When BaCa3Ge2 in Pmc21 is calculated with DFT-PBEsol, the volume is 29.8 Å3/atom.